DFT results

Li₄NbAg₃O₈ (C2/m, no. 12) by DFT-PBEsol -> first-shell ⟨d⟩ at the Ag site 2.152 Å